DFT results

AlB3P2Sb2 (Cmm2); HSE06 hybrid DFT; bulk modulus B 108 GPa
MgYPdAu (F-43m); DFT (PBEsol); bulk modulus B 97 GPa
Mg$_2$GeSiN$_4$ (I-4); PET-OMAD-S+D3(BJ) (machine-learned potential); bulk modulus B 169 GPa
BaAl$_5$ (P6/mmm); DFT (PBEsol); bulk modulus B 53 GPa
Y2CuGe (Amm2); HSE06 hybrid DFT; bulk modulus B 75 GPa
Pd5SbGe (P4/mmm); DFT (PBEsol); bulk modulus B 173 GPa
Cs$_2$AgPBr$_6$ (Fm-3m); DFT (PBEsol); bulk modulus B 30 GPa
WRuCoIr (Pmmm); PET-OMat-S (machine-learned potential); bulk modulus B 293 GPa
Ti$_4$PtPd (P4/mmm); HSE06 hybrid DFT; bulk modulus B 167 GPa
Pd$_5$Cd (P4/mmm); DFT (PBEsol); bulk modulus B 179 GPa
Y2PdAg (P4/mmm); optPBE-vdW; bulk modulus B 77 GPa
MoNb$_2$Al$_9$ (Fmmm); DFT (PBEsol); bulk modulus B 138 GPa